With DFT-r2SCAN, we obtain for Pr₂Ni₁₅ (R-3m) (remark: 4f moments left out) a largest local moment of 0.66 Bohr magnetons, a magnetisation μ0M of 0.37 T, an abs(P(EF)) of 65 % and a magnetic energy difference ΔE = E_other − EFM (lowest-energy other order) of 13 meV per magnetic atom. With DFT-r2SCAN, we obtain for La₂CeThN₄ (P2/m) a largest local moment of 0.62 Bohr magnetons, a magnetisation μ0M of 0.00 T, an abs(P(EF)) of 0.00 % and a magnetic energy difference ΔE = E_other − EFM (lowest-energy other order) of -5 meV per magnetic atom. Calculations on Zr₆In₄C₃H₂ (P3m1) with DFT-r2SCAN (remark: the magnetic order is undecided) yield a largest local moment of 0.05 Bohr magnetons, a magnetisation μ0M of 0.02 T and an abs(P(EF)) of 7 %. Calculations on Ti₃Al₂N₂ (R-3m) with r2SCAN+rVV10 (remark: the magnetic order is undecided) yield a largest local moment of 0.13 Bohr magnetons, a magnetisation μ0M of 0.08 T and an abs(P(EF)) of 42 %. Calculations on FeAl2SiN4 (Pmn21) with DFT-r2SCAN yield a largest local moment of 3.17 Bohr magnetons, a magnetisation μ0M of 0.00 T and a magnetic energy difference ΔE = E_other − EFM (lowest-energy other order) of -23 meV per magnetic atom. With DFT-r2SCAN, we obtain for Ag₂Ru₂O₇ (Fd-3m) a largest local moment of 1.16 Bohr magnetons, a magnetisation μ0M of 0.15 T, an abs(P(EF)) of 13 % and a magnetic energy difference ΔE = E_other − EFM (lowest-energy other order) of -24 meV per magnetic atom. With r2SCAN+U, we obtain for V₂MoO₇ (P-1) (remark: the magnetic order is undecided) a largest local moment of 0.89 Bohr magnetons, a magnetisation μ0M of 0.19 T and an abs(P(EF)) of 100 %. Calculations on NiRh₂O₄ (Imma) with r2SCAN+U yield a largest local moment of 1.63 Bohr magnetons, a magnetisation μ0M of 0.00 T and a magnetic energy difference ΔE = E_other − EFM (lowest-energy other order) of -5 meV per magnetic atom.